First-principles data

According to rev-vdW-DF2, Zn3Sc (Pm-3m) (remark: doubtful: it includes the strain energy of another functional's geometry) has a formation energy of -0.3 eV per atom.
According to BEEF-vdW, Pd6Cd3MgSi2 (R3m) has a formation energy of -0.5 eV per atom.